Simulation summary

Q: What does HSE12s+SOC give for ZrTaSnSe6 (P3m1)?
A: The D(E) averaged from about 0.2 eV below to about 0.2 eV above EF is 0.258 states/eV per atom.

Q: What does DFT (PBEsol) give for Ga2Mo3HfC2 (P3m1) (remark: without LO-TO splitting)?
A: The ω_max(Γ) is 671 1/cm.

Task: estimate the SevenNet-l3i5 (machine-learned potential) result for SnZnCs2 (Cmcm) (remark: doubtful: it relaxed to a cell whose proportions differ from the given one's by over 8%).
Answer: shear modulus (VRH average) 4.14 GPa, Hill Young's modulus EH 10.99 GPa, ω_max(Γ) of the simulation cell 219.1 1/cm, Poisson's ratio (Hill) 0.328, longitudinal sound speed in the polycrystalline material 1.977 km s⁻¹ and shear sound speed (polycrystalline) 1.001 km s⁻¹

Task: estimate the PET-OMAD-S (machine-learned potential) result for Hg4Mg2Se5S (Cm).
Answer: mean atomic volume 27 Å³ per atom

Task: estimate the hybrid DFT (HSE06) result for Ti2CoAl3 (R-3m) (at 2 GPa).
Answer: calculated band gap 0.0 eV

Task: estimate the vdW-DF-C09 result for Zn2AuLa (R3m).
Answer: D(E) averaged from about 0.2 eV below to about 0.2 eV above EF 0.810 states/eV per atom and Fermi-surface average of vF 3.796 10⁵ m/s

Task: estimate the DFT (LDA) result for AlLiCs2Cl6 (Fm-3m).
Answer: mean atomic volume 23 Å³ per atom

Q: What does AFQMC give for cubic BAs?
A: The incompressibility is 144 GPa.
Experimentally, BAs (F-43m) has a bulk modulus of 148 GPa (cubic).

Task: estimate the vdW-DF3-opt2 result for SnIrSe4 (C2/m) (remark: doubtful: it includes the strain energy of another functional's geometry).
Answer: enthalpy of formation -0.3 eV per atom

Task: estimate the DFT (r2SCAN) result for MgHf4InN2 (P-6m2).
Answer: phonon-limited in-plane resistivity ρab at 300 K 43.20 μΩ-cm, c-axis electron-phonon resistivity at 300 K 69.19 μΩ-cm, electron-phonon coupling constant λ 0.412 and electronic mean free path ℓ at 300 K 4.907 nm

Task: estimate the DFT (r2SCAN) result for VAuAl (Cmcm).
Answer: D(E) averaged from about 0.4 eV below to about 0.4 eV above EF 0.528 states/eV per atom, electron spin polarization in an energy window around EF 41.97 %, ω_max(Γ) of the simulation cell 324.5 1/cm and maximum spin magnetic moment on a single atom 2.418 Bohr magnetons

Task: estimate the WC result for GaCu2Rh (P4/mmm).
Answer: D(E) averaged from about 0.2 eV below to about 0.2 eV above EF 0.227 states/eV per atom and Fermi-surface average of vF 6.641 10⁵ m/s